Simulation summary

Formula; Case; Functional; Remark; Result
amorphous HfO2 with 6.7 OH/nm²; "reaction FC6H4NH2* → FC6H4NH2 at a full inhibitor layer of FC6H4NH2 (bound by FC6H4NH2 + OH* → C6H5NF* + H2O; 3.3 per nm²), 1.19 nm² supercell"; HSE06-D3(BJ)//r2SCAN+rVV10; "r2SCAN+rVV10 missed its lab check on layers' densities and losses; one patch of a glass that a learned potential made; the saddle may be that of another motion"; activation barrier 0.41 eV
a-Si2N2O with NH2, OH and NH surface densities of 1.7, 3.4 and 3.4 nm⁻²; "reaction O-H* + Hf(NMe2)4 → O-Hf(NMe2)3* + HNMe2 (Hf(NMe2)4 = tetrakis(dimethylamido)hafnium) at a full inhibitor layer of (dimethylamino)trimethylsilane (bound by SiMe3(NMe2) + H* → SiC3H9* + C2H7N; 2.5 per nm²), less one molecule per cell,, 1.18 nm² supercell, gas pressure 10 Pa"; transition-state theory on rev-vdW-DF2//r2SCAN+rVV10; "not checked against measurements; its edge-sharing tetrahedra may be unusually reactive; one patch of a glass that a learned potential made; the slab has a lower form; with estimated vibrations"; "log10 of the net rate per site in s⁻¹, ignoring competing reactions (150 °C) -7.3; log10 of the net rate per site in s⁻¹, ignoring competing reactions (250 °C) -7.2; log10 of the net rate per site in s⁻¹, ignoring competing reactions (350 °C) -7.1"
clean (100) surface of TiN; "reaction [C4H9S]* + Si2Cl6 → Cl* + [C4H9S]Si(SiCl3)Cl2 at a full inhibitor layer of butanethiol (bound by BuSH → C4H9S* + ½ H2; 5.6 per nm²), less one molecule per cell,, 1.78 nm² supercell, gas pressure 10 Pa"; transition-state theory on optB88-vdW//r2SCAN+rVV10; "not checked against measurements; other bonds change too; the reference layer relaxed to a lower form; with estimated vibrations"; log10 of the reverse rate constant in s⁻¹ (400 °C) 1.1
bare W(110); "Mo(C6H6)2 adsorbed on a full inhibitor layer of aniline (bound by aniline → C6H6N* + ½ H2; 2.7 per nm²), 1.48 nm² cell, gas at 10 Pa"; transition-state theory on optB88-vdW//r2SCAN+rVV10; "not checked against measurements; a structure isn't fully relaxed; with estimated vibrations"; log10 of the equilibrium fractional coverage by the intact molecule, ignoring reactions (250 °C) -4.8